DFT results

Formula	Symmetry	Method	Result
MnCoSi2	P4/mmm	r2SCAN meta-GGA	site-projected magnetic moment of Mn -0.12 Bohr magnetons; site-projected magnetic moment of Co 0.30 Bohr magnetons
Ce2ScI6	C2/m	r2SCAN+rVV10	site-projected magnetic moment of Ce 1.51 Bohr magnetons; site-projected magnetic moment of Sc 0.61 Bohr magnetons
As2 Ba1 Ce1 Pt2	P-3m1	r2SCAN meta-GGA	site-projected magnetic moment of Ce 0.85 Bohr magnetons
Mg6 Sc1 Y5	Cmmm	r2SCAN meta-GGA	site-projected magnetic moment of Sc 0.24 Bohr magnetons
SrMnCr2O8	P-3m1	r2SCAN+U	site-projected magnetic moment of Mn 4.09 Bohr magnetons; site-projected magnetic moment of Cr 0.15 Bohr magnetons
blödite-type Na<sub>2</sub>Co(SO<sub>4</sub>)<sub>2</sub>·4H<sub>2</sub>O	-	r2SCAN+U	site-projected magnetic moment of Co 2.65 Bohr magnetons
N1 Np1 Os1 P1	P4/nmm	r2SCAN meta-GGA	site-projected magnetic moment of Np 2.65 Bohr magnetons; site-projected magnetic moment of P -0.04 Bohr magnetons; site-projected magnetic moment of N -0.23 Bohr magnetons
NaNpVCl6	P-31c	r2SCAN+U	site-projected magnetic moment of Np 3.71 Bohr magnetons; site-projected magnetic moment of V 2.50 Bohr magnetons